Computed values

* Pd2BiTe3 in P-3m1: PBEsol+DMFT maximum long-time d-shell magnetic moment in the paramagnetic phase 0.052 μ_B, max. instantaneous d moment 0.787 μ_B
* NbFe2 in Fd-3m, point defect Zn_{Fe}, 1 out of 16: PBEsol+DMFT maximum long-time d-shell magnetic moment in the paramagnetic phase 0.665 μ_B, max. instantaneous d moment 1.909 μ_B
* BaCuMnSe3 in Cmcm, (110) slab, 3.8 Å thick film: PBEsol+DMFT maximum long-time d-shell magnetic moment in the paramagnetic phase 4.076 μ_B, max. instantaneous d moment 4.161 μ_B
* MnCu2Al Heusler alloy in Fm-3m, (110) slab, 8.3 Å thick film: PBEsol+DMFT maximum long-time d-shell magnetic moment in the paramagnetic phase 3.714 μ_B, max. instantaneous d moment 3.813 μ_B
* Nb3CrAl2C2 in P3m1: PBEsol+DMFT maximum long-time d-shell magnetic moment in the paramagnetic phase 0.385 μ_B, max. instantaneous d moment 1.991 μ_B
* RbCuCl3 in I4/mmm: PBEsol+DMFT maximum long-time d-shell magnetic moment in the paramagnetic phase 0.016 μ_B, max. instantaneous d moment 0.852 μ_B
* WFePt2 in I4/mmm, (100) slab, 5.7 Å thick film: PBEsol+DMFT maximum long-time d-shell magnetic moment in the paramagnetic phase 2.648 μ_B, max. instantaneous d moment 2.812 μ_B
* BaCrS2 in P4/nmm, point defect Cu_{Cr}, 1 out of 8: PBEsol+DMFT maximum long-time d-shell magnetic moment in the paramagnetic phase 3.772 μ_B, max. instantaneous d moment 3.900 μ_B
* SrRh2Zn2 in I4/mmm, (100) slab, 8.5 Å thick film: PBEsol+DMFT maximum long-time d-shell magnetic moment in the paramagnetic phase 0.077 μ_B, max. instantaneous d moment 1.033 μ_B, ratio of the quasiparticle effective mass to the band mass 1.123
* TiMnPd6 in P4/mmm, neutral point defect v_{Pd} (next to 8 Pd and 4 Ti), 32-atom supercell: PBEsol+DMFT maximum long-time d-shell magnetic moment in the paramagnetic phase 4.144 μ_B, max. instantaneous d moment 4.216 μ_B
* Ni2Cu3Ag3Al2 in Pm: PBEsol+DMFT maximum long-time d-shell magnetic moment in the paramagnetic phase 0.403 μ_B, max. instantaneous d moment 1.025 μ_B, ratio of the quasiparticle effective mass to the band mass 1.980
* FeSi-type PtAl, point defect Mo_{Al}, 1 out of 16: PBEsol+DMFT maximum long-time d-shell magnetic moment in the paramagnetic phase 0.749 μ_B, max. instantaneous d moment 1.938 μ_B
* Rb3MoSe4 in I-43m: PBEsol+DMFT maximum long-time d-shell magnetic moment in the paramagnetic phase 0.875 μ_B, max. instantaneous d moment 1.897 μ_B, ratio of the quasiparticle effective mass to the band mass 1.571
* VIr3 in Pm-3m: PBEsol+DMFT maximum long-time d-shell magnetic moment in the paramagnetic phase 0.153 μ_B, max. instantaneous d moment 1.817 μ_B
* Fe2ZnAl in P4/mmm, neutral point defect Zn_{Al}, 32-atom supercell: PBEsol+DMFT maximum long-time d-shell magnetic moment in the paramagnetic phase 1.849 μ_B, max. instantaneous d moment 2.304 μ_B
* Ti2NbGe6 in C222, (001) slab, 6.7 Å thick film: PBEsol+DMFT maximum long-time d-shell magnetic moment in the paramagnetic phase 0.279 μ_B, max. instantaneous d moment 1.740 μ_B, ratio of the quasiparticle effective mass to the band mass 1.149
* Co6Ga5Ge in Cmmm, (010) slab, 12.1 Å thick film: PBEsol+DMFT maximum long-time d-shell magnetic moment in the paramagnetic phase 0.237 μ_B, max. instantaneous d moment 1.429 μ_B, ratio of the quasiparticle effective mass to the band mass 1.465
* ε-FeSi in P213: PBEsol+DMFT maximum long-time d-shell magnetic moment in the paramagnetic phase 0.268 μ_B, max. instantaneous d moment 1.600 μ_B
* CoAlGe in P4/nmm, (100) slab, 5.8 Å thick film: PBEsol+DMFT maximum long-time d-shell magnetic moment in the paramagnetic phase 0.228 μ_B, max. instantaneous d moment 1.369 μ_B, ratio of the quasiparticle effective mass to the band mass 1.317
* Mn5Co6Si in Immm, (001) slab, 5.9 Å thick film: PBEsol+DMFT maximum long-time d-shell magnetic moment in the paramagnetic phase 3.639 μ_B, max. instantaneous d moment 3.779 μ_B
* IrRh2In4 in R-3m: PBEsol+DMFT maximum long-time d-shell magnetic moment in the paramagnetic phase 0.068 μ_B, max. instantaneous d moment 1.125 μ_B, ratio of the quasiparticle effective mass to the band mass 1.064
* FeIr2 in C2/m: PBEsol+DMFT (remark: not the ground state) maximum long-time d-shell magnetic moment in the paramagnetic phase 1.661 μ_B, max. instantaneous d moment 2.367 μ_B, ratio of the quasiparticle effective mass to the band mass 2.521
* alpha-CuGaO2, point defect Mo_{Ga}, 14.3% Mo-doped: PBEsol+DMFT maximum long-time d-shell magnetic moment in the paramagnetic phase 2.767 μ_B, max. instantaneous d moment 2.932 μ_B
* inverse Heusler Mn2CoGe, point defect Zn_{Co}, 1 out of 8: PBEsol+DMFT maximum long-time d-shell magnetic moment in the paramagnetic phase 2.806 μ_B, max. instantaneous d moment 3.121 μ_B